Computed values

- K2NaTlBr4 in P2/m, no. 10: r²SCAN+rVV10 nearest neighbours (Na–Br) 3.07 Å, nearest neighbours (K–Br) 3.18 Å, nearest neighbours (Tl–Br) 3.25 Å